Simulation summary

compound & space group & system & functional & computed bandgap [eV] \\
\hline
SrSiF6 & R-3 & - & GAM & 7.16 \\
tetragonal AsCaPt$_2$ & I-42d, tetragonal & keeping the BaPt$_2$As lattice & HSE06 & 0.00 \\
monoclinic Bi$_2$Ge$_2$Te$_5$ & Cm, monoclinic & +1.6% equibiaxial strain in (100), other strain components zero & TASK & 0.46 \\
tetragonal BrGeLaO$_2$ & I4mm, tetragonal & - & RS-DDH & 3.34 \\